Computed values

Formula	System	Theory	Remark	Onset of the O K-edge absorption (where the cross-section reaches 0.25 Mb) [eV]	Centroid of the O K-edge absorption (over 528 to 548 eV) [eV]	Peak energy of the O K-edge absorption (the only peak) [eV]
amorphous InGaZnO4	mean spectrum of 8 random O atoms, sample 4, generated by quenching, no defect introduced, smeared by 1 eV, energy axis anchored to the peak position measured for ZnO	r²SCAN with a full core hole	such values missed their lab check; a learned potential made the glass	532.05	538.60	534.2